| Formula | Symmetry | System | experiment | Method | Remark | Result |
|---|---|---|---|---|---|---|
| Pd3Ni | I4/mmm | - | - | HSE06 | doubtful: the run may have ended in a false, metastable or unconverged electronic or spin state | density of states within about 0.2 eV of the Fermi level 0.594 states/eV per atom; spin polarisation near the Fermi level -72.99 %; largest spin moment on one atom 1.369 μB |
| (001) potassium uranate surface | I4/mmm | 19.8 Å thick layer | - | HSEsol | doubtful: it includes the strain energy of another functional's geometry | surface energy 0.20 J/m2 |
| germanium selenide | Imm2 | - | GeSe (Pnma): density = 5.6 g/cm³ | HSE06 | - | lattice constant a 3.732 Å; lattice constant b 14.25 Å; lattice constant c 5.878 Å; density 4.832 g/cm³; mean distance to the nearest neighbour 2.554 Å; shortest distance between two atoms 2.525 Å |
| K$_{3}$ScH$_{4}$F$_{2}$ | P-1 | - | - | PET-MAD-S 1.6 (machine-learned potential) | - | shear modulus (Hill average) 11.72 GPa; Young's modulus (Hill average) 29.93 GPa; highest zone-centre vibration of the computed cell 1358 cm⁻¹; Poisson's ratio (Hill average) 0.278; longitudinal speed of sound in a polycrystal 4.442 km/s; transverse speed of sound in a polycrystal 2.465 km/s |
| Fe$_{5}$Co$_{6}$Ga | Immm | neutral Fe-site vacancy (site 1 of 3), 24-atom simulation cell, with respect to the elemental phases | - | PBEsol | - | defect formation energy 2.00 eV |
| Pt$_{2}$SnBi | P-6m2 | - | - | PBEsol | - | lowest optical phonon at the zone centre (negative if imaginary) 68.78 cm⁻¹ |
| CuAu3InSb | R3m | - | - | LDA | doubtful: it includes the strain energy of another functional's geometry | energy of formation 0.05 eV/atom |
| Ga$_{2}$Al$_{4}$As$_{3}$Sb$_{3}$ | Pm | neutral antisite Al on the As sublattice (site 1 of 3), 24-atom simulation cell, with respect to the elemental phases | - | AM05 | doubtful: it includes the strain energy of another functional's geometry | defect formation energy 2.25 eV |
| (001) iron dititanate surface | Cmcm | 10.0 Å thick layer | - | r2SCAN | - | ionization energy 3.95 eV |
| BaSrUNiO$_{6}$ | F-43m | - | - | PBEsol+SOC | - | net moment 0.20 μB/atom |
| (100) Sr$_{2}$Pd$_{2}$Ga surface | Immm | 6.5 Å thick layer | - | PBEsol | - | density of states within about 0.2 eV of the Fermi level 0.630 states/eV per atom |
| Cu$_{4}$TiTe$_{4}$ | I-42m | neutral antisite Cu on the Ti sublattice, 36-atom simulation cell, with respect to the elemental phases | - | r2SCAN | - | defect formation energy 3.00 eV |
| (010) Mo$_{3}$GeSi$_{5}$ surface | Imm2 | 9.6 Å thick layer | - | v2-sregTM | - | density of states within about 0.2 eV of the Fermi level 0.526 states/eV per atom |
| (101) Pd$_{3}$ZnIn$_{2}$ surface | P4/mmm | 12.0 Å thick layer | - | r2SCAN | - | density of states within about 0.2 eV of the Fermi level 0.358 states/eV per atom |
| Ti$_{6}$MoCo$_{5}$ | Immm | Hf substituting for Ti (8-fold site), sublattice concentration 1/12 | - | PBEsol | - | lattice constant a 4.209 Å; lattice constant b 5.995 Å; lattice constant c 12.64 Å; mean distance from the doped site to its 8 nearest neighbours 2.634 Å; change in volume per atom 1.630 % |
| ZrAuIn | P63mc | (11-20) surface, 4.6 Å film | - | TM | - | density of states within about 0.2 eV of the Fermi level 1.085 states/eV per atom |
| (100) V$_{2}$Ni$_{13}$ surface | P-1 | 8.5 Å thick layer | - | MEAM (force field) | - | surface energy 2.19 J/m2 |
| CrAl4 | I4/m | - | - | SevenNet-l3i5 (machine-learned potential) | doubtful: it relaxed to a cell whose proportions differ from the given one's by over 8% | lowest optical phonon at the zone centre (negative if imaginary) 177.7 cm⁻¹ |
| (001) CoPt$_{4}$Cu$_{5}$ surface | P-1 | 11.3 Å thick layer | - | vdW-DF-C09 | - | net moment 0.26 μB/atom |
| CsInBr3 | P-1 | (010) surface, 7.5 Å film | - | TPSS | - | electron affinity 2.72 eV |
| Ca$_{3}$Zn | Cmcm | neutral B interstitial, 24-atom simulation cell | - | r2SCAN | - | density of states within about 0.4 eV of the Fermi level 0.894 states/eV per atom |
| Sr$_{2}$AgGa$_{3}$Al$_{4}$ | P-4m2 | Cd substituting for Ag, sublattice concentration 1/4 | - | LDA | doubtful: it includes the strain energy of another functional's geometry | substitution energy 0.23 eV |
| Zn12SbAs7O24 | P1 | - | - | SevenNet-0+D3(BJ) (machine-learned potential) | - | transverse speed of sound in a polycrystal 1.789 km/s; elastic Debye temperature 238.6 K |
| Sr$_{2}$CaPt$_{6}$PdB$_{2}$ | P-1 | neutral Sr-site vacancy, 36-atom simulation cell | - | v2-sregTM | - | density of states within about 0.4 eV of the Fermi level 0.298 states/eV per atom |